## magnesium silver gallium telluride (MgAgGaTe₃) [Cm]
PBEsol results
remark: doubtful: the gap is so narrow that the bands may be inverted
hole effective mass m_h* harmonically averaged over directions: 0.550 m_e

## NaLiGeTeO₆ [R3], ε_biax = +1% in the (0001) plane
PBEsol results
remark: doubtful
hole effective mass m_h* harmonically averaged over directions: 4.526 m_e

## BaGeTeO₆ [P-6c2]
mBJ results
hole effective mass m_h* harmonically averaged over directions: 1.998 m_e

## Sr3HfGeO7 [I4mm]
r2SCAN results
remark: doubtful
hole effective mass m_h* harmonically averaged over directions: 1.533 m_e

## barium scandium aluminum oxide (BaSc₂Al₂O₇) [P6₃/m], at 4.5 GPa
HSE06 results
remark: doubtful
hole effective mass m_h* harmonically averaged over directions: 2.217 m_e

## rhombohedral double perovskite Ba₂BiTaO₆
WC results
remark: doubtful
hole effective mass m_h* harmonically averaged over directions: 0.410 m_e

## titanium platinum nickel silicide (Ti₃Pt₂NiSi₃) [P3m1]
AK13 results
remark: doubtful
hole effective mass m_h* harmonically averaged over directions: 0.979 m_e

## InGa5Al2As8 [C2], at 3 GPa
GLLB-SC results
hole effective mass m_h* harmonically averaged over directions: 0.173 m_e

## cesium sodium bromide (Cs₂Na₃Br₅) [C2/m], using the Rb₂Na₃Br₅ cell parameters
SCAN results
remark: doubtful
hole effective mass m_h* harmonically averaged over directions: 1.387 m_e

## magnesium bismuth oxide (Mg₄Bi₂O) [I4/mmm]
r2SCAN results
remark: doubtful: the gap is so narrow that the bands may be inverted
hole effective mass m_h* harmonically averaged over directions: 0.277 m_e

## cesium rubidium silver telluride (CsRbAg₆Te₄) [C2/m], uniaxial strain ε = -1.6% along [001]
PBEsol results
remark: doubtful: the result may have an error that comes from the set-up or the analysis
hole effective mass m_h* harmonically averaged over directions: 0.452 m_e

## Na₂TlPO₄ [I-42m]
BLYP results
remark: doubtful
hole effective mass m_h* harmonically averaged over directions: 0.937 m_e

## In2NbSbO8 [P2]
LAK results
remark: doubtful
hole effective mass m_h* harmonically averaged over directions: 2.077 m_e

## lanthanum yttrium oxide (LaYO₃) [R-3], ε_biax = +1.5% in the (11-20) plane
HSE06 results
remark: doubtful
hole effective mass m_h* harmonically averaged over directions: 1.465 m_e

## Sn₄TeS₇ [P3m1], ε_biax = +3% in the (0001) plane
r2SCAN+rVV10 results
remark: doubtful
hole effective mass m_h* harmonically averaged over directions: 4.139 m_e

## SrPdSb₂O₆ [R3], using the SrPdBi₂O₆ cell parameters
HSE06 results
remark: doubtful
hole effective mass m_h* harmonically averaged over directions: 8.447 m_e

## magnesium aluminum oxide (Mg₂Al₂O₅) [P6₃/mmc]
PBEsol results
hole effective mass m_h* harmonically averaged over directions: 2.412 m_e
Voigt–Reuss–Hill shear modulus: 54.95 GPa
VRH-averaged elastic modulus E: 149.0 GPa
C11: 254.5 GPa
C12: 168.0 GPa

## MgCu₂SiSe₄ [Pmn2₁], ε_biax = +3% in the (010) plane
PBEsol results
remark: doubtful
hole effective mass m_h* harmonically averaged over directions: 0.698 m_e

## 1T-PtS2 [P-3m1]
optB86b-vdW results
hole effective mass m_h* harmonically averaged over directions: 0.542 m_e

## silver tin chloride (Ag₂SnCl₆) [R-3], under biaxial strain of -3% in the (0001) plane, other dimensions fixed
r2SCAN+D3(BJ) results
remark: doubtful
hole effective mass m_h* harmonically averaged over directions: 1.804 m_e

## Rb₂K₂CdBi₂ intermetallic [R-3m], under biaxial strain of +2% in the (10-10) plane, other dimensions fixed
PBEsol results
remark: doubtful: the gap is so narrow that the bands may be inverted
hole effective mass m_h* harmonically averaged over directions: 1.207 m_e

## CrRhF6 [P-31c]
PBEsol results
hole effective mass m_h* harmonically averaged over directions: 4.230 m_e
largest atomic spin magnetic moment: 2.732 μ_B

## CaAsP₂ [P-1]
r2SCAN results
hole effective mass m_h* harmonically averaged over directions: 0.460 m_e
Voigt–Reuss–Hill shear modulus: 31.87 GPa
VRH-averaged elastic modulus E: 79.73 GPa
polycrystalline Poisson's ratio ν (Hill average): 0.251
longitudinal acoustic velocity (polycrystalline average): 5.314 km s⁻¹

## MgCN2 [R-3m]
mBJ results
hole effective mass m_h* harmonically averaged over directions: 1.334 m_e